Simulation summary

1. Sc3IrIn3Si2 [P-62m]: r2SCAN Re εr at 633 nm wavelength 9.9, imaginary part of the relative permittivity at 633 nm 21